DFT results

compound	space group	system	functional	remark	formation energy from the elements [eV/atom]	measured
In3PAsSb	#156	-	PET-OMat-S (machine-learned potential)	-	-0.15	-
corundum (aluminum(III) oxide)	-	-	MACE-MPA-0 (machine-learned potential)	-	-3.17	formation enthalpy -1669.8 kJ/mol, or -3.4613 eV/atom (α, 298 K)
MgCdHgTe3 (magnesium cadmium mercury telluride)	#156	-	LDA	-	-0.41	-
Zn5HgTe6 (zinc mercury telluride)	#156	-	SevenNet-0 (machine-learned potential)	-	-0.44	-
ordered AlP0.4As0.4Sb0.2	#119	-	r²SCAN+rVV10	doubtful: it includes the strain energy of another functional's geometry	-0.54	-
ordered In0.5Ga0.5Se	#160	-	SevenNet-0+D3(BJ) (machine-learned potential)	-	-0.52	-
Cu3ISn2N	#160	-	PBEsol	-	0.25	-
Rb4CuBiBr3 (rubidium copper bismuth bromide)	#187	-	PET-OMat-S (machine-learned potential)	-	-1.05	-
Hf3Si3N8	#5	-	PBE	doubtful: it includes the strain energy of another functional's geometry	-1.28	-
Pb2ZnSeTe2	#164	-	PBE	-	-0.36	-
Cr3NiAs4 (chromium nickel arsenide)	#164	-	LAK	doubtful: it includes the strain energy of another functional's geometry	-0.24	-
Hf2Si3C5	#160	-	MACE-MPA-0 (machine-learned potential)	-	0.21	-
PtRu2Ni	P-6m2	-	r2SCAN	-	0.18	-
In7P5As2	Imm2	Imm2 order with 48% unlike pairs	PET-OMat-S (machine-learned potential)	-	-0.23	-
SrSc2HfO6 (strontium scandium hafnium oxide)	#123	-	PBEsol	-	-2.97	-
Pd2V4O9F2	#12	-	PBE+U	-	-1.97	-
PbCdSeTe	#160	-	rev-vdW-DF2	doubtful: it includes the strain energy of another functional's geometry	-0.20	-
Al4AsPO3	#187	-	MACE-MPA-0 (machine-learned potential)	-	-1.15	-
Ti3V3GeSi2	#189	-	PET-OMat-S (machine-learned potential)	-	-0.55	-
InGaAlN3 (indium gallium aluminum nitride)	#8	-	LDA	-	-0.90	-
Ti4CoGe7 (titanium cobalt germanide)	#119	-	PBE	-	-0.37	-
CaZnAsI	#25	-	PBE	doubtful: it includes the strain energy of another functional's geometry	-0.76	-
MoReSe4 (molybdenum rhenium selenide)	#8	-	r²SCAN+rVV10	doubtful: it includes the strain energy of another functional's geometry	-0.46	-
PbHg2SnO5 (lead mercury tin oxide)	#156	-	r²SCAN+D3(BJ)	-	-0.82	-